* [VOF2(OH)2]²⁻ dissolved in water, distorted trigonal bipyramidal, doublet: B3LYP-D4/C-PCM with no outer waters minimum vanadium-to-fluorine bond distance 1.931 Å, d_max(V–F) 1.941 Å, V–oxo bond length 1.635 Å, V–OH distance 1.923 Å